PBEsol gives ScFe2GeC (space group Cmcm) (remark: doubtful: it relaxed to a cell whose proportions differ from the given one's by over 8%) a formation energy from the elements of -0.45 eV atom⁻¹.
PET-OMat-S (machine-learned potential) predicts that Co2Pt4Ni3 (space group C2/m) has a formation energy from the elements of -0.09 eV atom⁻¹.
r2SCAN+SOC gives Hf4InC2Sb (space group P-6m2) (remark: doubtful: it includes the strain energy of another functional's geometry) a formation energy from the elements of -0.85 eV atom⁻¹.
PBEsol predicts that Y2RuIn3 (space group P63/mmc) has a formation energy from the elements of -0.43 eV atom⁻¹.
HSE06 gives CaZnGa3 (space group I-4m2) (remark: doubtful: it includes the strain energy of another functional's geometry) a formation energy from the elements of -0.39 eV atom⁻¹.
rev-vdW-DF2 predicts that 1T-HfTe2 (space group P-3m1) has a formation energy from the elements of -0.83 eV atom⁻¹.
SevenNet-l3i5 (machine-learned potential) predicts that AlIn2Ga3As2Sb4 (space group C222) has a formation energy from the elements of 0.03 eV atom⁻¹.
HSE06+D3(BJ) predicts that a 2D form of Bi5SbS3Te6 (space group Cm) (1-layer) (remark: doubtful: it includes the strain energy of another functional's geometry) has a formation energy from the elements of -0.15 eV atom⁻¹.
r2SCAN+rVV10 gives Mg5Zr4 (space group I4/mmm) (remark: doubtful: it includes the strain energy of another functional's geometry) a formation energy from the elements of 0.01 eV atom⁻¹.
optPBE-vdW gives ZrMoHfTaC2N2 (space group C2/m) (remark: doubtful: it includes the strain energy of another functional's geometry) a formation energy from the elements of -1.04 eV atom⁻¹.
HSE06 gives Au8Al (space group I4/mmm) a formation energy from the elements of -0.10 eV atom⁻¹.
r2SCAN+D3(BJ) gives Ta3WSe8 (space group Cm) a formation energy from the elements of -0.85 eV atom⁻¹.
PBEsol predicts that Cu7GaAl4 (space group P-1) has a formation energy from the elements of -0.18 eV atom⁻¹.
r2SCAN+rVV10 predicts that RuNiSi (space group Pnma) has a formation energy from the elements of -0.54 eV atom⁻¹.
LDA gives In3Ga5N4As4 (space group P3m1) (remark: doubtful: it includes the strain energy of another functional's geometry) a formation energy from the elements of -0.05 eV atom⁻¹.
HSE06 predicts that Ti3Pt2NiAl3 (space group P-62m) has a formation energy from the elements of -0.90 eV atom⁻¹.
r2SCAN+D3(BJ)-ATM gives SrTa4O11 (space group P6322) a formation energy from the elements of -3.24 eV atom⁻¹.
LDA gives Rb2H2Te (space group C2/c) (remark: doubtful: it includes the strain energy of another functional's geometry) a formation energy from the elements of -0.67 eV atom⁻¹.
HSE06 gives Ti5GaSb2 (space group I4/mcm) (remark: doubtful: it includes the strain energy of another functional's geometry) a formation energy from the elements of -0.63 eV atom⁻¹.
PBEsol+D3(BJ) predicts that Sr2AgBi (space group Fm-3m) has a formation energy from the elements of -0.73 eV atom⁻¹.
N12 gives Ti2Nb2CN3 (space group P4mm) (remark: doubtful: it includes the strain energy of another functional's geometry) a formation energy from the elements of -1.19 eV atom⁻¹.
PET-OMat-S (machine-learned potential) predicts that MgAg8Sn2 (space group C2/m) has a formation energy from the elements of -0.07 eV atom⁻¹.
r2SCAN predicts that Zr4NbGa3 (space group I4/mcm) has a formation energy from the elements of -0.58 eV atom⁻¹.
r2SCAN+D3(BJ) predicts that RbLiWO4 (space group I-4) has a formation energy from the elements of -2.41 eV atom⁻¹.